{"formula": "Sn3SiGe5C9", "sg": "P31m", "case": "biaxial ε_∥ = +2%, (0001) plane", "xc": "PBEsol", "lattice parameter a [Å]": 5.872, "c lattice constant [Å]": 8.127, "mass density [g/cm³]": 5.853, "average nearest-neighbor distance [Å]": 1.995, "minimum first-shell distance around Ge [Å]": 1.946, "longest Ge bond length in the first coordination shell [Å]": 2.084}